DFT results

Task: estimate the r²SCAN+rVV10 result for the band of the bend of CH bonded to two C and Hf (mixed with the C-C stretch of CH bonded to two C and Hf; the highest in wavenumber of 5 such; 2 modes per cell) at the reacting site after the step N-H* + HfCp(NMe2)3 → N-Hf(C5H5)(NMe2)2* + HNMe2 on NH$_{2}$/NH-terminated β-Si$_{3}$N$_{4}$(0001) (6.0 NH$_{2}$ nm⁻², 6.0 NH nm⁻²) (slab model with a cell area of 1.5 nm²) (remark: the product may have lower forms).
Answer: fraction of the band's vibrational character from the assigned motion 49 %

Task: estimate the r²SCAN+rVV10 result for the band of the skeletal bend at C bonded to three C and N (mixed with the skeletal bend at Mo bonded to three N and O; rock of CH3 bonded to C; the 3rd highest in wavenumber of 3 such; 4 modes per cell) at the reacting site after the step O-H* + Mo(NtBu)2(NMe2)2 → O-Mo(NtBu)2(NMe2)* + HNMe2 on α-cristobalite SiO2(101) with 4.9 single silanols per nm² (1.6 nm² cell) (remark: the product may have lower forms; less sure, as it couples to atoms that were held).
Answer: fraction of the band's vibrational character from the assigned motion 45 %